compound  case  functional  remark  reaction barrier referenced to the separately adsorbed reactants [eV]
H* transfer to an acac ligand of Rh(acac)2* giving Rh(acac)* + Hacac* on Rh(100)  Hacac: acetylacetone (enol), acac: acetylacetonate  r2SCAN+rVV10//rev-vdW-DF2  the same calculation in rev-vdW-DF2 missed its lab check; the saddle is only one stage's, and another may be higher; DFT didn't follow the whole path  1.28